| Formula | System | Method | Remark | Result |
|---|---|---|---|---|
| Pca21-phase HfO2 doped with 12.5% Y and 6.25% Ge (cation-site basis) and containing 3.12% compensating O vacancies (O-site basis) | σ = 0, single SQS configuration, Hf26Y4Ge2O62 | r²SCAN+rVV10 | - | mean Bader charge of Y 2.26 e; mean Bader charge of Hf 2.72 e; mean Bader charge of Ge 2.48 e; mean Bader charge of O -1.37 e |
| Pca21-phase ZrO2 doped with 6.25% Y and 6.25% Gd (cation-site basis) and containing 3.12% compensating O vacancies (O-site basis) | σ = 0, single SQS configuration, Zr28Y2Gd2O62 | r²SCAN+rVV10 | a more distorted form of the stress-free polar phase is lower | mean Bader charge of Y 2.25 e; mean Bader charge of Zr 2.68 e; mean Bader charge of Gd 2.22 e; mean Bader charge of O -1.35 e |
| polar orthorhombic (Pca21) HfO2 with Y on 12.5% of the cation sites and compensating vacancies on 3.12% of the O sites | (111) film at +2% biaxial strain, one quasi-random Hf28Y4O62 cell | r²SCAN+rVV10 | - | mean Bader charge of Y 2.25 e; mean Bader charge of Hf 2.72 e; mean Bader charge of O -1.38 e |
| tetragonal (P42/nmc) phase of Hf0.5Zr0.5O2 doped with Y on 12.5% of cation sites, with 3.12% of the O sites vacant for charge compensation | polar-phase (111) in-plane lattice, ε∥ = +2%, this phase in its lowest-energy epitaxial orientation, single quasirandom Hf14Zr14Y4O62 supercell | r²SCAN+rVV10 | the tetragonal cell is distorted, and is tetragonal only on average | mean Bader charge of Y 2.26 e; mean Bader charge of Hf 2.72 e; mean Bader charge of Zr 2.69 e; mean Bader charge of O -1.37 e |
| polar o-phase HfO2 (Pca2_1) doped with Y on 6.25% of cation sites, with 1.56% of the O sites vacant for charge compensation and a further 1.56% vacant uncompensated | σ = 0, single SQS configuration, Hf30Y2O62 | r²SCAN+rVV10 | - | mean Bader charge of Y 2.23 e; mean Bader charge of Hf 2.68 e; mean Bader charge of O -1.37 e |
| tetragonal (P42/nmc) Hf0.5Zr0.5O2 with Y on 3.12% of the cation sites, Sc on 3.12% of the cation sites and compensating vacancies on 1.56% of the O sites | stress-free, one quasi-random Hf15Zr15YScO63 cell | r²SCAN+rVV10 | - | mean Bader charge of Y 2.26 e; mean Bader charge of Hf 2.74 e; mean Bader charge of Zr 2.70 e; mean Bader charge of Sc 2.11 e; mean Bader charge of O -1.36 e |
| Y-doped antipolar orthorhombic Pbca ZrO2 with 6.25% Y on the cation sites and 1.56% charge-compensating O vacancies on the O sites | polar-phase (001) in-plane lattice, ε∥ = -2%, this phase in its lowest-energy epitaxial orientation, single quasirandom Zr30Y2O63 supercell | r²SCAN+rVV10 | - | mean Bader charge of Y 2.23 e; mean Bader charge of Zr 2.68 e; mean Bader charge of O -1.35 e |
| monoclinic HfO2 of space group P21/c doped with Y at a 12.5% cation-site fraction and F at a 6.25% anion-site fraction | σ = 0, single SQS configuration, Hf28Y4O60F4 | r²SCAN+rVV10 | - | mean Bader charge of Y 2.25 e; mean Bader charge of Hf 2.72 e; mean Bader charge of O -1.37 e; mean Bader charge of F -0.81 e |
| tetragonal (P42/nmc) phase of Hf0.5Zr0.5O2 doped with Y on 6.25% of cation sites, with 1.56% of the O sites vacant for charge compensation | polar-phase (001) in-plane lattice, ε∥ = +3%, this phase in its lowest-energy epitaxial orientation, single quasirandom Hf15Zr15Y2O63 supercell | r²SCAN+rVV10 | the tetragonal cell is distorted, and is tetragonal only on average | mean Bader charge of Y 2.27 e; mean Bader charge of Hf 2.72 e; mean Bader charge of Zr 2.68 e; mean Bader charge of O -1.36 e |
| polar orthorhombic (Pca21) ZrO2 with Y on 12.5% of the cation sites and compensating vacancies on 3.12% of the O sites, with the dopants filling adjacent cation planes in turn, normal to the polar phase's c axis | stress-free, Zr28Y4O62 cell | r²SCAN+rVV10 | the polar phase is strongly distorted | mean Bader charge of Y 2.25 e; mean Bader charge of Zr 2.69 e; mean Bader charge of O -1.36 e |
| monoclinic (P21/c) Hf0.5Zr0.5O2 with Y on 6.25% of the cation sites, Ti on 3.12% of the cation sites and compensating vacancies on 1.56% of the O sites | stress-free, one quasi-random Zr15Hf14Y2TiO63 cell | r²SCAN+rVV10 | - | mean Bader charge of Y 2.24 e; mean Bader charge of Hf 2.72 e; mean Bader charge of Zr 2.68 e; mean Bader charge of Ti 2.31 e; mean Bader charge of O -1.35 e |
| Y-doped polar orthorhombic HfO2 (Pca2₁) with Y on 6.25% of cation sites and charge-compensating vacancies on 1.56% of O sites | (001) film, biaxial strain ε = +1%, one quasi-random cation arrangement in a Hf30Y2O63 cell | r²SCAN+rVV10 | - | mean Bader charge of Y 2.24 e; mean Bader charge of Hf 2.73 e; mean Bader charge of O -1.37 e |
| polar orthorhombic (Pca21) HfO2 with Y on 3.12% of the cation sites and F on 1.56% of the anion sites | σ = 0, single SQS configuration, Hf31YO63F | r²SCAN+rVV10 | - | mean Bader charge of Y 2.26 e; mean Bader charge of Hf 2.73 e; mean Bader charge of O -1.37 e; mean Bader charge of F -0.82 e |
| Y/Nb co-doped tetragonal ZrO2 (P42/nmc) with 6.25% Y and 6.25% Nb on the cation sites | σ = 0, single SQS configuration, Zr28Y2Nb2O64 | r²SCAN+rVV10 | - | mean Bader charge of Y 2.26 e; mean Bader charge of Zr 2.70 e; mean Bader charge of Nb 2.84 e; mean Bader charge of O -1.34 e |
| tetragonal (P42/nmc) ZrO2 co-doped with Y on 12.5% and Ti on 6.25% of the cation sites, with compensating vacancies on 3.12% of the O sites | σ = 0, single SQS configuration, Zr26Y4Ti2O62 | r²SCAN+rVV10 | - | mean Bader charge of Y 2.26 e; mean Bader charge of Zr 2.69 e; mean Bader charge of Ti 2.33 e; mean Bader charge of O -1.35 e |
| polar orthorhombic (Pca21) ZrO2 with Y on 12.5% of the cation sites and compensating vacancies on 3.12% of the O sites | stress-free, one quasi-random Zr28Y4O62 cell | r²SCAN+rVV10 | a more distorted form of the stress-free polar phase is lower | mean Bader charge of Y 2.26 e; mean Bader charge of Zr 2.68 e; mean Bader charge of O -1.36 e |
| Y/Nb co-doped tetragonal Hf0.5Zr0.5O2 (P42/nmc) with 12.5% Y and 12.5% Nb on the cation sites | σ = 0, single SQS configuration, Hf12Zr12Y4Nb4O64 | r²SCAN+rVV10 | - | mean Bader charge of Y 2.27 e; mean Bader charge of Hf 2.74 e; mean Bader charge of Zr 2.70 e; mean Bader charge of Nb 2.84 e; mean Bader charge of O -1.34 e |
| antipolar orthorhombic (Pbca) Hf0.5Zr0.5O2 with Y on 6.25% of the cation sites, compensating vacancies on 1.56% of the O sites and uncompensated vacancies on 1.56% of the O sites | stress-free, one quasi-random Hf15Zr15Y2O62 cell | r²SCAN+rVV10 | - | mean Bader charge of Y 2.19 e; mean Bader charge of Hf 2.71 e; mean Bader charge of Zr 2.62 e; mean Bader charge of O -1.36 e |
| Y/Ta co-substituted Pca2₁ Hf0.5Zr0.5O2 (Y on 12.5% of cation sites, Ta on 12.5% of cation sites) | σ = 0, single SQS configuration, Hf12Zr12Y4Ta4O64 | r²SCAN+rVV10 | - | mean Bader charge of Y 2.25 e; mean Bader charge of Hf 2.73 e; mean Bader charge of Zr 2.69 e; mean Bader charge of Ta 3.03 e; mean Bader charge of O -1.35 e |
| Y/Nb co-doped tetragonal HfO2 (P42/nmc) with 12.5% Y and 12.5% Nb on the cation sites | σ = 0, single SQS configuration, Hf24Y4Nb4O64 | r²SCAN+rVV10 | - | mean Bader charge of Y 2.27 e; mean Bader charge of Hf 2.74 e; mean Bader charge of Nb 2.84 e; mean Bader charge of O -1.35 e |
| tetragonal (P42/nmc) HfO2 co-doped with Y on 3.12% and Sc on 3.12% of the cation sites, with compensating vacancies on 1.56% of the O sites | σ = 0, single SQS configuration, Hf30YScO63 | r²SCAN+rVV10 | the tetragonal cell is distorted, and is tetragonal only on average | mean Bader charge of Y 2.26 e; mean Bader charge of Hf 2.73 e; mean Bader charge of Sc 2.11 e; mean Bader charge of O -1.37 e |
| polar orthorhombic (Pca21) HfO2 with Y on 6.25% of the cation sites, Ti on 3.12% of the cation sites and compensating vacancies on 1.56% of the O sites | stress-free, one quasi-random Hf29Y2TiO63 cell | r²SCAN+rVV10 | - | mean Bader charge of Y 2.25 e; mean Bader charge of Hf 2.73 e; mean Bader charge of Ti 2.32 e; mean Bader charge of O -1.36 e |
| polar o-phase ZrO2 (Pca2_1) doped with Y on 6.25% of cation sites, with 1.56% of the O sites vacant for charge compensation and a further 1.56% vacant uncompensated | σ = 0, single SQS configuration, Zr30Y2O62 | r²SCAN+rVV10 | - | mean Bader charge of Y 2.24 e; mean Bader charge of Zr 2.65 e; mean Bader charge of O -1.35 e |
| HfO2 in the tetragonal P42/nmc structure with Y replacing 6.25% of the cations and F replacing 3.12% of the anions | σ = 0, single SQS configuration, Hf30Y2O62F2 | r²SCAN+rVV10 | the tetragonal cell is distorted, and is tetragonal only on average | mean Bader charge of Y 2.27 e; mean Bader charge of Hf 2.74 e; mean Bader charge of O -1.37 e; mean Bader charge of F -0.81 e |